DFT results

ScMn₂Ga₄ (I4/mmm, no. 139); HSE (remark: doubtful); lowest q = 0 optical phonon frequency ν_opt (minus sign if imaginary): 71.30 cm⁻¹
C₅H₄N₂O₂ (P2₁/m, no. 11), under 1 GPa; PET-OMAD-S+D3(BJ) (machine-learned potential); lowest q = 0 optical phonon frequency ν_opt (minus sign if imaginary): 50.51 cm⁻¹
Mg₂BeCd₂HgSe₆ (Pm, no. 6); PET-OMat-S (machine-learned potential); lowest q = 0 optical phonon frequency ν_opt (minus sign if imaginary): 24.69 cm⁻¹
HgZn₃Se₃Te (R3m, no. 160); GGA-PBEsol; lowest q = 0 optical phonon frequency ν_opt (minus sign if imaginary): 24.62 cm⁻¹
ScMnPd4 (F-43m); SevenNet-0 (machine-learned potential); lowest q = 0 optical phonon frequency ν_opt (minus sign if imaginary): -53.38 cm⁻¹
Nb2Ru3Mo4 (P-3m1); MACE-MPA-0 (machine-learned potential); lowest q = 0 optical phonon frequency ν_opt (minus sign if imaginary): 77.25 cm⁻¹
Mg2In2S3Te2 (P-3m1); rev-vdW-DF2; lowest q = 0 optical phonon frequency ν_opt (minus sign if imaginary): 19.99 cm⁻¹
ZrTa₂Fe₃ (P4/mmm, no. 123); HSE (remark: doubtful); lowest q = 0 optical phonon frequency ν_opt (minus sign if imaginary): -93.86 cm⁻¹
CdTaNO₂ (P4mm, no. 99); GGA-PBEsol; lowest q = 0 optical phonon frequency ν_opt (minus sign if imaginary): -135.2 cm⁻¹
NaLaSn₂O₆ (P4/mmm, no. 123); MACE-MPA-0 (machine-learned potential); lowest q = 0 optical phonon frequency ν_opt (minus sign if imaginary): -60.22 cm⁻¹
Ca₂BiTaO₆ (C2/m, no. 12); MACE-MPA-0 (machine-learned potential); lowest q = 0 optical phonon frequency ν_opt (minus sign if imaginary): -68.00 cm⁻¹
Hf₄Co (Ibam, no. 72); MACE-MPA-0 (machine-learned potential); lowest q = 0 optical phonon frequency ν_opt (minus sign if imaginary): 29.76 cm⁻¹
Ca₂ZrTaO₆ (Fm3̄m, no. 225); GGA-PBEsol; lowest q = 0 optical phonon frequency ν_opt (minus sign if imaginary): -206.4 cm⁻¹
TiWAl₁₀ (P312, no. 149); GGA-PBEsol; lowest q = 0 optical phonon frequency ν_opt (minus sign if imaginary): 125.2 cm⁻¹
lead zirconate titanate 50/50 (Pb₂ZrTiO₆) (P4/mmm, no. 123); MACE-MPA-0+D3(BJ) (machine-learned potential); lowest q = 0 optical phonon frequency ν_opt (minus sign if imaginary): -199.6 cm⁻¹
Ti₄CrN₅ (I4/mmm, no. 139); MACE-MPA-0 (machine-learned potential); lowest q = 0 optical phonon frequency ν_opt (minus sign if imaginary): 114.0 cm⁻¹
PbHg₄Se₂Te₃ (C2/m, no. 12); SevenNet-0 (machine-learned potential); lowest q = 0 optical phonon frequency ν_opt (minus sign if imaginary): -61.93 cm⁻¹
Li₂InMnSe₄ (P2/m, no. 10); PET-OMat-S (machine-learned potential); lowest q = 0 optical phonon frequency ν_opt (minus sign if imaginary): -60.87 cm⁻¹
K₂MgPbI₆ (Fm3̄m, no. 225); PET-OMAD-S (machine-learned potential); lowest q = 0 optical phonon frequency ν_opt (minus sign if imaginary): -43.26 cm⁻¹
Sc₂PdSb₃ (P4̄m2, no. 115); PET-OMat-S (machine-learned potential); lowest q = 0 optical phonon frequency ν_opt (minus sign if imaginary): 28.44 cm⁻¹
MgNi2O3 (Cmmm); PET-OMat-S (machine-learned potential); lowest q = 0 optical phonon frequency ν_opt (minus sign if imaginary): -249.6 cm⁻¹
La₈P₂Te₄SeS (C2/m, no. 12); PET-OMat-S (machine-learned potential); lowest q = 0 optical phonon frequency ν_opt (minus sign if imaginary): 60.67 cm⁻¹
Zr₂ZnC (P6₃/mmc, no. 194); PET-MAD-S 1.6 (machine-learned potential); lowest q = 0 optical phonon frequency ν_opt (minus sign if imaginary): 45.07 cm⁻¹
Pb₂GeZnTe₄ (Cmmm, no. 65); PET-OMat-S (machine-learned potential); lowest q = 0 optical phonon frequency ν_opt (minus sign if imaginary): -98.97 cm⁻¹
Sc₂TiIn (P4/mmm, no. 123); GGA-PBEsol; lowest q = 0 optical phonon frequency ν_opt (minus sign if imaginary): 122.8 cm⁻¹
Ni₇Al (Fm3̄m, no. 225); MEAM (force field); lowest q = 0 optical phonon frequency ν_opt (minus sign if imaginary): 130.4 cm⁻¹
Pd2CoNi4 (Imm2); EAM (force field); lowest q = 0 optical phonon frequency ν_opt (minus sign if imaginary): 65.90 cm⁻¹
Mn₆NiBi₂ (P6̄2m, no. 189); PET-OMat-S (machine-learned potential) (remark: not the ground state); lowest q = 0 optical phonon frequency ν_opt (minus sign if imaginary): 46.64 cm⁻¹
Ba2Ti2O5 (Pmmm); MACE-MPA-0 (machine-learned potential); lowest q = 0 optical phonon frequency ν_opt (minus sign if imaginary): -126.6 cm⁻¹
Ca₂HgO₃ (P3̄m1, no. 164); MACE-MPA-0 (machine-learned potential); lowest q = 0 optical phonon frequency ν_opt (minus sign if imaginary): 54.90 cm⁻¹
CuTa₂Sb₃ (P4̄m2, no. 115); GGA-PBEsol; lowest q = 0 optical phonon frequency ν_opt (minus sign if imaginary): 85.12 cm⁻¹
MnPd₅Sb (P4/mmm, no. 123); MACE-MPA-0 (machine-learned potential); lowest q = 0 optical phonon frequency ν_opt (minus sign if imaginary): 87.56 cm⁻¹